First-principles data

r2SCAN predicts that WCo3Al2 [P4/mmm, no. 123] (biaxially strained by -0.75% in the (001) plane) has a strain along the (001) plane normal of 0.637 %.

r2SCAN gives In2Te5 [I4/m] (-4.5% biaxial strain in the (001) plane) a strain along the (001) plane normal of 1.428 %.

HSE06 predicts that PtS [P42/m] (+0.75% biaxial strain in the (001) plane) has a strain along the (001) plane normal of -0.614 %.

r2SCAN gives hafnium(IV) oxide [P42/nmc, no. 137] (biaxially strained by -3.6% in the (001) plane) a strain along the (001) plane normal of 1.944 %.

HSE06 predicts that MgHgTe2 [P-4m2] (+0.5% biaxial strain in the (001) plane) has a strain along the (001) plane normal of -0.674 %.

r2SCAN predicts that ScAlN2 [I41/amd, no. 141] (biaxially strained by -0.75% in the (001) plane) has a strain along the (001) plane normal of 0.472 %.

PBEsol gives anatase titanium(IV) oxide (biaxially strained by -1.6% in the (001) plane) a strain along the (001) plane normal of 2.635 %.

r2SCAN gives GaAl2P2As [I-4m2, no. 119] (biaxially strained by +4.5% in the (001) plane) a strain along the (001) plane normal of -4.313 %.

r2SCAN gives Ba2MnZn2As2O2 [I4/mmm] (+0.5% biaxial strain in the (001) plane) a strain along the (001) plane normal of -0.498 %.

r2SCAN gives Ruddlesden-Popper Ba2SnO4 [I4/mmm] (+0.8% biaxial strain in the (001) plane) a strain along the (001) plane normal of -0.558 %.

r2SCAN+D3(BJ) predicts that YBiO2I2 [P4mm] (+3% biaxial strain in the (001) plane) has a strain along the (001) plane normal of -2.828 %.

r2SCAN predicts that δ′-dititanium nitride (biaxially strained by +1% in the (001) plane) has a strain along the (001) plane normal of -0.596 %.

HSE06 gives MgCdZn2S4 [P-42m, no. 111] (biaxially strained by -2% in the (001) plane) a strain along the (001) plane normal of 2.424 %.

r2SCAN predicts that Mg4ZnO5 [I4/mmm, no. 139] (biaxially strained by +2.4% in the (001) plane) has a strain along the (001) plane normal of -1.592 %.